Simulation summary

formula & symmetry & method & elastic tensor component C44 [GPa] & elastic tensor component C55 [GPa] & elastic tensor component C66 [GPa] & elastic tensor component C15 [GPa] & elastic tensor component C25 [GPa] & elastic tensor component C35 [GPa] \\
\hline
Sr₂MgF₆ & P2₁/c & r2SCAN & 33.1 & 24.5 & 34.3 & 0.3 & -3.1 & 7.1 \\